According to PBEsol, Y3ScRu6Ni2 in R3m has a calculated bandgap of 0.00 eV.